DFT results

ordered Hg<sub>0.25</sub>Zn<sub>0.75</sub>Se (P3m1), (11-20) face, 4.1-Å-thick slab by r2SCAN => ionization potential (IP) 6.15 eV
ordered InCl<sub>0.6</sub>I<sub>0.4</sub> (C2/m), (010) face, 7.2-Å-thick slab by EV93 (remark: doubtful: the cell's symmetry or starting geometry may have kept it from a lower structure) => ionization potential (IP) 4.77 eV